Calculated properties

With transition-state theory on rev-vdW-DF2//r2SCAN+rVV10, we obtain for the reaction O-H* + HfCpCl3 → O-HfCl3* + CpH (HfCpCl3 = trichloro(cyclopentadienyl)hafnium) at a full inhibitor layer of butanethiol (bound by BuSH + OH* → C4H9S* + H2O; 3.3 per nm²) on a-HfO₂ slab with 6.7 surface OH per nm² (supercell area 1.19 nm², p_gas = 10 Pa) (remark: not checked against measurements; a surface atom is drawn up, over an unknown barrier; an unconfirmed saddle; one patch of a glass that a learned potential made; the separated products may be too high; with estimated vibrations) a log10 of the net rate per site in s⁻¹, ignoring competing reactions (150 °C) of -12.7, a log10 of the net rate per site in s⁻¹, ignoring competing reactions (250 °C) of -10.6 and a log10 of the net rate per site in s⁻¹, ignoring competing reactions (350 °C) of -9.2. With transition-state theory on optB88-vdW//r2SCAN+rVV10, we obtain for triisobutylaluminium adsorbed on a full inhibitor layer of butanethiol (bound by BuSH → C4H9S* + ½ H2; 6.1 per nm²) on clean W(110) surface (supercell area 1.48 nm², p_gas = 10 Pa) (remark: not checked against measurements; with estimated vibrations) a log10 of the equilibrium fractional coverage by the intact molecule, ignoring reactions (250 °C) of -8.9. Calculations on the reaction 2 PC4H10O3* → PC4H10O2* + PC4H9O3* + HO* at a full inhibitor layer of butylphosphonic acid (bound by BuPO3H2 → PC4H10O3* + ½ H2; 5.6 per nm²) on bare TiN(100) (1.78 nm² cell) with r2SCAN+rVV10 yield a Bader charge of the reacting Ti atom at the transition state of 1.97 e, a Bader charge of the reacting P atom at the transition state of 2.38 e and a Bader charge of the reacting O atom at the transition state of -1.13 e. Calculations on the reaction [C6H5FN]* + Ru(tmm)(CO)3 → [C6H5FN]Ru(tmm)(CO)2* + CO (Ru(tmm)(CO)3 = tricarbonyl(trimethylenemethane)ruthenium) at a full inhibitor layer of FC6H4NH2 (bound by FC6H4NH2 → C6H5NF* + ½ H2; 2.5 per nm²) on clean Ru(0001) surface (supercell area 1.57 nm², p_gas = 10 Pa) with transition-state theory on rev-vdW-DF2//r2SCAN+rVV10 (remark: not checked against measurements; an unconfirmed saddle; with estimated vibrations) yield a log10 of the rate constant of the reaction from the adsorbed state in s⁻¹ (250 °C) of -1.8. Calculations on the reaction Mo(CO)2(NO)* + H2 → Mo(CO)(NO)(H2)* + CO on amorphous SiO2 with 4.1 OH per nm², carrying the product of O-H* + Mo(MeCp)(CO)2(NO) → O-Mo(CO)2(NO)* + MeCpH (supercell area 1.45 nm², p_gas = 10 Pa) with transition-state theory on HSE06-D3(BJ)//r2SCAN+rVV10 (remark: not checked against measurements; one patch of a glass that a learned potential made; the saddle may be that of another motion; the slab has a lower form) yield a Arrhenius activation energy of the reaction from the adsorbed state (250 °C) of 1.48 eV, a log10 of the rate constant of the reaction from the adsorbed state in s⁻¹ (250 °C) of -1.0, a log10 of the reverse rate constant in s⁻¹ (250 °C) of 12.6 and a log10 of the reaction probability per collision (250 °C) of -13.9.